- orthorhombic Ca1 O6 Pb1 Zr2 in Pmc2₁: r²SCANh static permittivity 41.2 [observed: Pb0.5Ca0.5ZrO3 (alloy): static permittivity 74 (ceramic, microwave frequency)]